Task: estimate the rev-vdW-DF2 result for the reaction Ru(dmbd)(CO)2* → Ru(dmbd)(CO)* + CO* on Ru(0001) (dmbd: 2,3-dimethylbutadiene) (remark: this method puts whole depositions too far uphill).
Answer: reaction energy E_rxn, non-interacting separate adsorbates -0.05 eV